Calculated properties

In5ZnZr4 (space group P4/mmm) | OFR2 (remark: doubtful: it includes the strain energy of another functional's geometry) | formation energy from the elements -0.27 eV atom⁻¹
PuSn2 (space group Cmmm) | optB86b-vdW (remark: doubtful: it includes the strain energy of another functional's geometry) | formation energy from the elements -0.34 eV atom⁻¹
Lu2NbVO8 (space group C2), at 1.5 GPa | r2SCAN | calculated direct gap Eg,dir 2.939 eV
M'-lutetium tantalate (space group P2/c), +0.75% isotropic strain within the (010) plane | PBEsol | hole conductivity effective mass (directional harmonic mean) 1.884 m0 | median optical transition energy 8.424 eV | energy relative to the unstrained structure 1.305 meV/atom | mean in-plane normal stress in the tension-positive convention 2.576 GPa
NbW3S7Se (space group P3m1), at 2 GPa | rev-vdW-DF2 | dilatation ΔV/V -3.675 %
TaNb4 (space group C2/m) | HSE06 | density of states within about 0.2 eV of the Fermi energy 1.156 states/eV per atom
Ge3Sc5 (space group P6_3/mcm), +3% isotropic strain within the (0001) plane | WC | calculated bandgap energy 0.00 eV
Be2STe3Zn2 (space group Pmm2) | r2SCAN | calculated bandgap energy 1.98 eV